We ran ωB97X-D3(BJ) on the encounter complex in the gas-phase protolytic reaction of RuF5 with HI yielding RuF4I and HF (2S + 1 = 4) and found that its r(H–F) for the bond made in the reaction is 2.79 angstrom and its H-F Mayer bond order (bond formed by the reaction) is 0.00.
When the transition state for the gas-phase protolysis reaction NbF$_{2}$I$_{3}$ + HI → NbFI$_{4}$ + HF (S = 0 pathway) is calculated with ωB97X-D3(BJ), the incipient H–F bond distance is 1.28 angstrom and the Mayer bond order between the bond-forming H and F atoms is 0.29.
We ran ωB97X-D3(BJ) on the encounter complex of ReF$_{6}$ and (CH$_{3}$)$_{3}$CNH$_{2}$ in the gas-phase protolysis yielding Re((CH$_{3}$)$_{3}$CNH)F$_{5}$ and HF (2S+1 = 2) and found that its r(H–F) for the bond made in the reaction is 2.13 angstrom and its H-F Mayer bond order (bond formed by the reaction) is 0.00.
When the pre-reaction complex of the gas-phase protolysis ReF$_{6}$ + N$_{2}$H$_{4}$ → Re(NH$_{2}$NH)F$_{5}$ + HF (2S+1 = 2) is calculated with ωB97X-D3(BJ) (remark: spin-contaminated), the r(H–F) for the bond made in the reaction is 2.16 angstrom and the H-F Mayer bond order (bond formed by the reaction) is 0.00.